When amorphous Hf69Sr16Si15 oxide is calculated with r²SCAN+rVV10 (remark: a learned potential made the glass), the density is 7.539 g/cm³, the Young's modulus is 113 GPa, the mean coordination of the cations is 6.09, the mean bond length is 2.154 Å and the formation energy is -3.57 eV/atom.